V_O–F complex near the m-HfO2(001)/a-SiO2 interface, in the amorphous SiO2, 0.6 Å away from interface 1 by r2SCAN (remark: one site in one model; not checked against measurements) => binding energy (positive if bound) relative to interstitial F 4.7 Å into the amorphous SiO2 (Fermi level at the VBM of monoclinic HfO2) 2.49 eV, binding energy (positive if bound) relative to interstitial F 4.7 Å into the amorphous SiO2 (Fermi level at mid-gap of monoclinic HfO2) 2.49 eV